NbMg₂B₆ (P6/mmm, no. 191)
functional: r²SCAN
net spin moment: 0.00 μ_B/atom

ordered Mg₀.₇₅Hg₀.₂₅Sb₂ (C222, no. 21)
functional: r²SCAN+rVV10
net spin moment: 0.00 μ_B/atom

BiFe₂O (I4₁/amd, no. 141)
functional: r²SCAN
net spin moment: 0.00 μ_B/atom

Zn(OH)₂·H₂O (R3, no. 146)
functional: r²SCAN
net spin moment: 0.00 μ_B/atom

In₂MgSiP₄ (I-42m, no. 121)
functional: r²SCAN+rVV10
net spin moment: 0.00 μ_B/atom

TiSn5O12 (P-421m)
functional: HSE
net spin moment: 0.00 μ_B/atom

Cu₂BaO (P4/nmm, no. 129)
functional: r²SCAN
net spin moment: 0.00 μ_B/atom

In5Bi3 (I4/mcm)
functional: r²SCAN+rVV10
net spin moment: 0.00 μ_B/atom